Ag3FeCl6 [P21/c] | r2SCAN+rVV10 | density 4.79 g/cm³ | energy above competing phases 18 meV/atom | cohesive energy 3.08 eV/atom
Cs2PdI4Cl2 [I4/mmm] | DFT (r2SCAN) | density 4.47 g/cm³ | energy above competing phases 30 meV/atom | cohesive energy 2.55 eV/atom
EuZrSe3 [Pnma] | DFT (r2SCAN) | density 6.29 g/cm³ | energy above competing phases 8 meV/atom | cohesive energy 4.96 eV/atom | states at Fermi level 0.43 per eV per atom
CuBeS2 [P3m1] | r2SCAN+rVV10 | density 3.62 g/cm³ | energy above competing phases 33 meV/atom | cohesive energy 4.27 eV/atom | states at Fermi level 0.38 per eV per atom